Calculated properties

- tetragonal aluminium antimonate in #109, for T = 300 K: r2SCAN meta-GGA phononic part of the thermal conductivity 29 W/m·K, lattice thermal conductivity κ$_{pure}$ of isotopically pure material 29 W/m·K, phonon thermal conductivity for a grain size of 100 nm 15 W/m·K, thermal diffusivity of the lattice 11 mm²/s, constant-volume heat capacity 2.75 MJ/(m³ K), anharmonic phonon line width in % of frequency (heat-capacity-weighted average) 0.74